DFT results

According to DFT-PBEsol, Ga2Si2O7 [C2/m, no. 12] has a ⟨ε∞⟩ of 3.499 and a polarization-averaged long-wavelength refractive index of 1.871.

According to rVV10, the tin zinc selenide SnZnSe2 [R3m, no. 160] has a cell volume per atom of 28.5 Å3/atom.

According to DFT-PBEsol, the cesium magnesium silver sulfide CsMgAgS2 [Cmme, no. 67] (-1.5% biaxial strain parallel to (010)) (remark: without LO-TO splitting) has a highest-frequency Γ mode without LO–TO splitting of 390 cm^-1.

At the DFT-r2SCAN level, the Os-Ni compound OsNi5 [Cmmm, no. 65] shows a mass per unit volume of 12.12 g/cc, an average nearest-neighbor distance of 2.485 angstrom, a lattice parameter along the a axis of 3.543 angstrom, a lattice parameter b of 10.58 angstrom, a lattice constant c of 3.536 angstrom and a ⟨dNN⟩ (Ni site, 12-fold coordination) of 2.500 angstrom.

According to SevenNet-0 (machine-learned potential), Ba4Cd4SiGe3 [I4mm, no. 107] has a cell volume per atom of 29.7 Å3/atom.

At the DFT-PBEsol level, wolframite-type MgWO4 (remark: without LO-TO splitting) shows a highest-frequency Γ mode without LO–TO splitting of 907 cm^-1. In experiments on it, the highest zone-centre phonon is 916.8 cm⁻¹ (wolframite, highest Raman-active mode (Ag); infrared modes not listed, Raman spectroscopy).

According to DFT-PBEsol, the magnesium zinc cadmium selenide Mg4ZnCdSe6 [C2/m, no. 12] has an aggregate shear-wave velocity VS of 2.753 km s⁻¹ and an elastic Debye temperature θD of 334.0 K.

At the SOGGA level, the indium telluride In2Te [C2/m, no. 12] (-3% biaxial strain parallel to (001)) shows a DOS within ~0.2 eV of EF of 0.328 states/eV per atom, a ΔE vs. the undeformed cell of 4.460 meV per atom and a mean in-plane normal stress in the tension-positive convention of -1.315 GPa.

At the DFT-PBEsol level, the Hf-Ir-Pt-Ni compound HfIrPtNi [Pmmm, no. 47] shows a ν_VRH of 0.287, a vL (polycrystal) of 4.849 km s⁻¹, an aggregate shear-wave velocity VS of 2.649 km s⁻¹ and an elastic Debye temperature θD of 360.2 K.

According to PET-MAD-S 1.6 (machine-learned potential), K2CaH3F [Immm, no. 71] (-1% biaxial strain parallel to (001)) (remark: without LO-TO splitting) has a highest-frequency Γ mode without LO–TO splitting of 1353 cm^-1.

At the DFT-PBEsol level, the strontium silicide SrSi2 [Pnma, no. 62] shows a conduction-band effective mass of 0.34 m₀.

According to PBEsol+D3(BJ), Ge2N2O [Cmc21, no. 36] ([010] axis strained uniaxially by +2%) has a calculated E_gap of 2.84 eV.

According to vdW-DF2, Ti2Pt2Cu2InAl [P-4m2, no. 115] has an enthalpy of formation of -0.53 eV per atom.

At the SOGGA11 level, the V-Ag-Cu compound V2AgCu [P4mm, no. 99] shows a DOS within ~0.2 eV of EF of 1.211 states/eV per atom, an avg. Fermi velocity vF of 2.426 10⁵ m/s, an orientationally averaged unscreened plasma frequency of 4.214 eV, a free-carrier plasma energy in the ab plane of 4.484 eV, an intraband plasma frequency ωp (E ∥ c) of 3.614 eV and a bulk resistivity × MFP, directional mean of 8.268 10⁻¹⁶ Ω m².

According to optB88-vdW, W3MoS4O4 [Pm, no. 6] ([100] axis strained uniaxially by -3%) has a cell volume per atom of 14.7 Å3/atom.

At the DFT-r2SCAN level, In2Ga2N3As [Pmm2] shows a cell volume per atom of 15.9 Å3/atom.

At the GFN1-xTB (tight binding) level, the platinum sulfide PtS [P42/mmc, no. 131] (+1.5% shear deformation between [110] and [001]) (remark: doubtful: it relaxed to a cell whose proportions differ from the given one's by over 8%) shows a ΔE vs. the undeformed cell of 0.232 meV per atom and a shear stress of 0.260 GPa.

At the DFT-r2SCAN level, the lanthanum bismuth silver sulfide LaBi4AgS8 [R3m, no. 160] (constrained to the LaIn4AgS8 lattice) shows a minimum optical phonon frequency ω_min at the Γ point (imaginary modes negative) of -29.20 cm^-1.

According to DFT-r2SCAN, Mo2WRu3Ni6 [C2/m] has a cell volume per atom of 12.4 Å3/atom.

According to optPBE-vdW, the Eu-Cu-Zn compound Eu2CuZn [R3m, no. 160] has a cell volume per atom of 28.6 Å3/atom.

At the DFT-r2SCAN level, the strontium zinc aluminum silicide SrZn2AlSi [Imm2, no. 44] (constrained to the CaZn2AlSi lattice) shows an electron-phonon interaction constant lambda of 0.234 and a mean free path le of conduction electrons at 300 K of 18.51 nm.

According to DFT-r2SCAN, the manganese silver sulfide MnAg3S4 [I-42m, no. 121] has an enthalpy of formation of -0.29 eV per atom.

At the DFT-HSE06 level, the niobium molybdenum silicide NbMoSi [Fmmm, no. 69] shows a DOS within ~0.2 eV of EF of 0.641 states/eV per atom.

According to TASK, BiSbO4 [Cmc21, no. 36] has a calculated E_gap of 3.31 eV.